Crystal & System & Method & Remark & Result \\
\hline
α-Al2O3(0001) with mixed termination after chlorination, 5.1 terminal Cl and 5.1 bridging OH per square nanometre & C atom (in C4H10AlO; bonded to H, O and 2 C) of the adsorbed product of the step O-H* + AlMe2(OiPr) → O-AlMe(OiPr)* + CH4, coverage 0.73 per nm² & r2SCAN+rVV10 & the product may have lower forms & C-H bond distance 1.09 Å; C-O bond distance 1.47 Å; bond length d(C-C) 1.51 Å; z − z(top heavy atom of the adsorbate-free surface) 0.7 Å \\
(101) surface of α-cristobalite SiO2 with a single-silanol density of 4.9 nm⁻² & C atom (in a molecule with no bond to the surface; bonded to H, 2 C and Mo; one of 12 alike) of intact adsorbed Mo(C6H6)2, coverage 0.61 per nm² & r2SCAN+rVV10 & - & C-H bond distance 1.08 Å; minimum C–C bond length 1.41 Å; upper end of the C–C bond-length range 1.42 Å; C-Mo bond distance 2.29 Å; z − z(top heavy atom of the adsorbate-free surface) 3.8 Å \\
HfO2(-111) (monoclinic, hydroxylated, 2.3 terminal OH nm⁻² + 2.3 bridging OH nm⁻²) & C atom (bonded to 3 H and Si; one of 3 alike) of intact adsorbed SiMe3F, coverage 0.76 per nm² & r2SCAN+rVV10 & at best metastable, as a reacted form is lower & C-H bond distance 1.09 Å; C-Si bond distance 1.85 Å; z − z(top heavy atom of the adsorbate-free surface) 3.3 Å \\